Simulation summary

β-Ga2O3, vacancy-S pair (Vac_Ga–S_O), Ga site: 4-fold O coordination, mean distance 1.84 Å, O site: 3-fold Ga coordination, mean distance 1.91 Å, net moment 1 μB (q = -2) and 0 μB (q = -3)
functional: r2SCAN + one-dimensional multiphonon theory with HSE06 coupling
remark: one charge is never the lowest (negative U); such values missed their lab check badly, and real capture can be far faster
direct multiphonon-emission cross section for conduction-band electron capture at 300 K, q = -2: 3.8e-19 cm²

Cu growth on Cu(111) by thermal ALD with Cu(hfac)2 and Al(CH3)3 pulses, in that order, doses: 10 Pa for 2 s then 100 Pa for 10 s, with 5 s purges, hfac: hexafluoroacetylacetonate
functional: a mean-field microkinetic model on optB88-vdW//rev-vdW-DF2 (worse than guessing on published processes)
remark: this model missed its lab check; the precursor already loosens a ligand as it lands; the model has no sink for the precursor's carbon, so any that stays limits growth; self-limited growth; not yet steady
net GPC (Cu, 100 °C): 0.31 atoms/nm²

c-Si, Te-C pair (Te_Si–C_Si), charge +1, spin 1/2, about C3v symmetry, nucleus: Si with 4 Si at 2.35 to 2.36 Å, 3.35 Å from the atom with the most spin, mean of 3 alike
functional: r2SCAN on HSE06 geometries
remark: sensitive to the k-mesh
Voronoi atomic spin population ρ: 0.031 electrons

[Ce(C5H7O2)(OH)(H2O)6]2+ (solvent: water), tricapped trigonal prismatic, singlet, ligand bound by 2 carbonyl O; ligand, in any protonation state: acetylacetonate
functional: B3LYP-D4/C-PCM with no outer waters
O-H bond distance (most positive H): 0.971 Å
zero-point energy (ZPE): 699.7 kJ mol⁻¹
Ce coordination number: 9

gas-phase dissociative ionization e⁻ + CoCp(CO)(CNMe) → Co(CO)(CNMe) + Cp⁺ + 2 e⁻, CNMe: methyl isocyanide
functional: r2SCAN-D4//ωB97X-D3(BJ)
remark: not checked against measurements
reaction threshold energy from thermochemistry at 0 K: 11.72 eV

amorphous In-Ga-Zn-O (In:Ga:Zn = 2:1:1), Ga atom (bonded to 4 O; 3.23 Å from the defect) at an O vacancy holding one H (charge -1; as H on metal; the missing O was bonded to 3 In and 1 Zn; nearest metals In at 1.8 Å, In at 2.1 Å, Zn at 2.2 Å, In at 2.3 Å and Ga at 3.2 Å)
functional: r²SCAN
remark: such values missed their lab check; a learned potential made the glass; it may ionize in a larger cell; metals trap two of the electrons, and in HSE06 such forms are almost never as stable as charge +1
⁷¹Ga NMR quadrupolar coupling parameter C_Q: 13.8 MHz
quadrupolar asymmetry: 0.89

amorphous In-Ga-Zn oxide (In:Ga:Zn = 4:2:3), O atom (bonded to 2 In, 1 Ga and 1 Zn; 3.28 Å from the defect) at interstitial H (charge +1; as a hydroxyl; nearest metals In at 2.6 Å, In at 2.7 Å, In at 2.8 Å, In at 2.9 Å and Ga at 3.1 Å)
functional: HSE06 on r2SCAN geometries
remark: such values missed their lab check; a learned potential made the glass
C_Q(¹⁷O): 1.43 MHz

the reaction Hf(NH3)F3* → Hf(NH3)F2* + F* on Hf/N-terminated HfN(100)
functional: RPBE//rev-vdW-DF2
activation barrier relative to the adsorbed reactant: 0.72 eV

reaction Ru(EtCp)(dmpd)* → Ru(dmpd)* + (EtCp)* on Ru(10-15) precovered with 1.2 dmpd per nm², 1.69 nm² cell, dmpd: 2,4-dimethylpentadienyl
functional: RPBE//rev-vdW-DF2
remark: the barrier may be far too high, as the path may not begin at the reactant's lowest pose; the clean surface's value is doubtful; it binds differently on the clean surface
transition-state energy relative to that on the clean surface, both referenced to the gas phase: 3.87 eV

cubic Y2O3 (Ia-3), Si-N pair (Si_Y–N_O), charge -1, spin 1/2, on the Y site with 6 O at a mean 2.28 Å, about C1 symmetry, nucleus: Si with 3 O at 1.69 to 1.73 Å and 1 N at 1.74 Å, part of the defect, 3.77 Å from the atom with the most spin
functional: HSE06
remark: this charge is never the stable one
Voronoi atomic spin population ρ: 0.005 electrons
net s-electron spin within the atom's projector augmented-wave sphere: 0.002 electrons
net p-electron spin within the atom's projector augmented-wave sphere: 0.002 electrons

tantalum in place of an titanium atom in amorphous Ti38B25N37, avg. over sites
functional: r²SCAN
remark: a learned potential made the glass
Bader charge on the Ta atom: 1.80 e
Bader region volume of the Ta atom: 12.5 Å3
magnetic moment of Ta: 0 Bohr magnetons
nearest-neighbor distance of Ta: 2.04 Å

amorphous In-Ga-Zn-O (In:Ga:Zn = 2:3:1), H atom (of a hydroxyl; nearest O at 0.973 and 2.18 Å; its O has Zn at 2.08 Å (which has 5 O), In at 2.23 Å (6 O), In at 2.28 Å (7 O)) at interstitial H (charge +1; as a hydroxyl; nearest metals Zn at 2.5 Å, In at 2.7 Å, Zn at 2.7 Å, In at 2.8 Å and Ga at 3.1 Å)
functional: HSE06 on r2SCAN geometries
remark: such values missed their lab check, which had only other elements; a learned potential made the glass; includes a lasting rearrangement of the glass
NQCC C_Q for ²H: 0.276 MHz
quadrupolar asymmetry: 0.03

ZB GaAs, Zn-on-Ga substitution, ground-state configuration in each charge state
functional: DD-r2SCAN
triply degenerate eigenvalue of the elastic dipole tensor (q = -1, EF = Ev, > 0 for dilatation of the crystal): -0.4 eV

NH2 on Rh(211) with 1.7 hfac nm⁻² preadsorbed, 1.78 nm² cell, hfac: hexafluoroacetylacetonate
functional: r2SCAN+rVV10//rev-vdW-DF2
remark: the same calculation in rev-vdW-DF2 missed its lab check on clean surfaces; the layer has a lower arrangement that the search missed; the search may have missed a lower arrangement of the layer; the slab's lower magnetic state isn't used; the clean surface's cell may differ in width
ΔΔE_ads vs. clean surface (positive = weaker binding): -0.06 eV

gaseous GaCl2(OiPr), name: dichloro(isopropoxo)gallium
functional: binary-encounter-Bethe (BEB) theory on G0W0 levels//ωB97X-D3(BJ)
remark: not checked against measurements
Maxwellian EII rate coefficient at kT_e = 2 eV: 2.8e-16 m³/s
Maxwellian EII rate coefficient at kT_e = 3 eV: 2.9e-15 m³/s
Maxwellian EII rate coefficient at kT_e = 5 eV: 2.2e-14 m³/s
Maxwellian EII rate coefficient at kT_e = 10 eV: 1.2e-13 m³/s

zinc blende SiGe, Sb-B pair (Sb_Si–B_Si), an ordered alloy, charge 0, Cs symmetry, local vibrational mode: the highest of 3
functional: RPBE at r2SCAN's lattice
harmonic frequency calculated in the 64-atom host supercell with one k-point: 568 1/cm

wurtzite ZnO (P6_3mc), Ta-on-Zn substitution, ground-state configuration in each charge state
functional: r²SCAN
remark: not checked against measurements
lowest eigenvalue of the elastic dipole tensor in charge state +3, with the Fermi level at the VBM (positive for lattice expansion): 13.9 eV
middle principal elastic dipole moment at charge +3, Fermi level at VBM (sign convention: positive expands the crystal): 20.9 eV
elastic dipole tensor, max. principal value (q = +3, EF at VBM, > 0 for expansion): 20.9 eV

aqueous H2O2 oxidation, with HCl participating, of the Si–Ge bond in a cluster mimicking SiGe (SiH3-GeH3), 3 extra waters included explicitly, relative to the preassociated etchant at 1 M, single-step oxidation path
functional: ωB97M-V/SMD//B3LYP-D4
remark: this method missed its lab check; the change with temperature is unreliable; ωB97M-V's barriers for Ge and SiGe are far above those from measured etch rates
overall free-energy barrier ΔG‡ (80 °C, largest climb from the reactants or any earlier minimum): 140.5 kJ mol⁻¹
log10(k_Eyring/s⁻¹) per bond at 80 °C with 1 mol/L pre-associated etchant: -7.9

tetragonal polymorph of Hf0.5Zr0.5O2 (P42/nmc) with 6.25% of its cation sites taken by Y and 3.12% by W, zero pressure, one Zr15Hf14Y2WO64 SQS
functional: HSE06 on r2SCAN+rVV10 geometries
remark: not checked against measurements
calculated VBM–CBM gap (counting any defect levels): 4.31 eV

the third transition state in the aqueous cleavage of the Ge-O bond of Ge(OH)3-OGe(OH)3 (a cluster model of GeO2) by HF, 2 further explicit waters, etchant at 1 mol/L, associative path; at this point: Ge-O breaks
functional: B3LYP-D4/C-PCM
remark: the vibrations don't confirm a saddle
Ge(central)–O(leaving) bond length: 2.494 Å
unsigned wavenumber of the imaginary mode: 9 1/cm

pristine W(110), ordered monolayer of the thiol C6HF5S (R-SH → RS* + ½ H2, R = pentafluorophenyl), areal density 3.54 nm⁻², 2-molecule supercell
functional: optB88-vdW on rev-vdW-DF2 geometries
remark: this kind of calculation missed its lab check; such changes were mostly too negative; noisy by about 0.05 eV; a packing with broken molecules is lower, so the layer may not last
Φ_coated − Φ_uncoated: 0.05 eV

gas-phase ligand exchange MgCp2 + Al(CH3)3 → Mg(CH3)Cp + Al(CH3)2Cp
functional: collision-limit rate theory on ωB97M-V//ωB97X-D3(BJ)
remark: not checked against measurements; no saddle was found, and the real rate may be far lower; one step's saddle wasn't found in DFT
upper limit to log10 of the reaction efficiency k/k_coll at 100 °C (high-pressure limit): -9.6
upper limit to log10 of the reaction efficiency k/k_coll at 200 °C (high-pressure limit): -7.4
upper limit to log10 of the reaction efficiency k/k_coll at 300 °C (high-pressure limit): -5.9
upper limit to log10 of the reaction efficiency k/k_coll at 400 °C (high-pressure limit): -4.9

non-crystalline In-Ga oxide of metal composition In:Ga = 2:1, H atom (neighbours In at 1.93 Å (which has 5 O), In at 1.94 Å (4 O); nearest O at 2.42 and 2.58 Å) at interstitial H (charge -1; as H on metal; nearest metals In at 1.9 Å, In at 1.9 Å, Ga at 2.3 Å, In at 3.2 Å and Ga at 3.3 Å)
functional: HSE06 on r2SCAN geometries
remark: such values missed their lab check, which had only other elements; a learned potential made the glass; usually not the lowest form at this charge
NQCC C_Q for ²H: 0.058 MHz
quadrupolar asymmetry: 0.30

NiF2(110), reaction Ni* + 2 F* + TMEDA(g) → Ni vacancy + NiF2(TMEDA)(g) (TMEDA = tetramethylethylenediamine) at a top Ni atom (originally bonded to 5 F), lateral cell area of 1.20 nm²
functional: ωB97M-V//r2SCAN+rVV10
remark: not checked against measurements; another spin state is close in energy
net reaction energy per atom removed: 3.32 eV

SiH2CH3 adsorbed on the Si-terminated (10-12) face of NbSi2 after preadsorption of 3.9 N(CH3)2 species per nm², simulation cell of 1.53 nm² in the surface plane
functional: rev-vdW-DF2
remark: the surface itself rearranges
d_min(Si_ads-Si_surf): 2.48 Å
nearest surface Nb distance from adsorbate Si: 2.62 Å
nearest surface Nb distance from adsorbate H: 1.86 Å
d(C–H) in the adsorbate: 1.10 Å
d(C–Si) in the adsorbate: 1.90 Å
longest Si–H bond in the adsorbed species: 1.75 Å

AlN (P63mc), ordered alloy with Be on 1 of 8 Al sites, wurtzite structure, neutral Al7BeN8 cell of symmetry P3m1, in tension along [0001], other stresses relaxed
functional: RPBE
remark: the cell distorts with no load, and only one orientation of that was followed
tensile Cauchy stress σ at a strain of 15%: 28.1 GPa
tensile Cauchy stress σ at a strain of 16.1%: 28.4 GPa
tensile Cauchy stress σ at a strain of 17.5%: 27.9 GPa

In at the coincidence interface of Cu(111) with C-terminated 3C-SiC(-1-1-1), one solute atom per 0.72 nm², matched at 13:9 surface cells, rotated by 13.9°, SiC strained by -1.4% and -1.4%
functional: r²SCAN
remark: not checked against measurements; an idealized interface, with no sites tried inside the SiC; includes a transfer of charge that parted faces wouldn't have
solute free-surface segregation energy, SiC fracture surface vs bulk Cu substitutional site (negative if favourable): -1.62 eV

reactant adduct in the vapor-phase protolysis step Ga(C2H5)2Cl + HCl → Ga(C2H5)Cl2 + C2H6, total electron spin 0
functional: ωB97M-V//ωB97X-D3(BJ)
remark: not checked against measurements
relative enthalpy at 298 K (vs. separated reactants): -27.2 kJ mol⁻¹

GeSi3 (P-4m2), Mg-on-Si substitution, at the 2g position of the ordered alloy, a site surrounded by 2 Si and 2 Ge atoms at 2.38 Å on average
functional: DD-RSH-CAM
nearest-neighbour Mg–Si distance, charge state -1: 2.50 Å
Mg off-site displacement, q = -1: 0.05 Å

TaN (P-62m), Ru diffusing by the vacancy mechanism, on the Ta sublattice, in a pair with one Ta vacancy
functional: r²SCAN
QB(Ru, TS) from Bader charge analysis: 0.05 e
Ru magnetic moment at the saddle point: 0.04 Bohr magnetons
transition-state relaxation volume: 4.1 Å3
closest Ru-N contact in the saddle-point configuration: 2.02 Å
closest Ru-Ta contact in the saddle-point configuration: 2.54 Å

protolytic elimination of HCl from SnClF + HF to form SnF2 in the gas phase
functional: transition-state theory with Eckart tunneling on ωB97M-V//ωB97X-D3(BJ)
remark: this method missed its lab check on rates; overstated, as the saddle lies below the reactants
log10 P_rxn (per collision, T = 100 °C, high-pressure limit): -3.1
log10 P_rxn (per collision, T = 200 °C, high-pressure limit): -3.2
log10 P_rxn (per collision, T = 300 °C, high-pressure limit): -3.3
log10 P_rxn (per collision, T = 400 °C, high-pressure limit): -3.3

reaction in which HF, acting with the H3O⁺ cation, splits the Hf–O bond of Hf(OSiH3)2(OH)–OSiH3 (a cluster model of hafnium silicate) in water, alternative to the lowest reaction path found, bond from metal to entering group formed first, 3 extra explicit waters, c(etchant) = 1 mol/L, etchant fragments already together
functional: ωB97M-V/C-PCM//B3LYP-D4
remark: this method missed its lab check; the metal has fewer neighbors than in many solids, so may react far more easily than its film; the metal may hold too few waters; ωB97M-V's barriers on metals are below measured ones; forms with a further bridge, which can be much lower, were left out
overall free-energy barrier ΔG‡ (25 °C, largest climb from the reactants or any earlier minimum): 29.9 kJ mol⁻¹